According to DFT-r2SCAN, Fe3Co2Ga (P4/mmm) has a total magnetic moment per atom of 1.89 μ_B/atom. At the DFT-r2SCAN level, LiBC (P-6m2) shows a total magnetic moment per atom of 0.00 μ_B/atom. According to DFT-r2SCAN, Co2Al2Se2S3 (C2) has a total magnetic moment per atom of 0.00 μ_B/atom. According to DFT-r2SCAN, NaCu3ZrS4 (P-43m) has a total magnetic moment per atom of 0.00 μ_B/atom.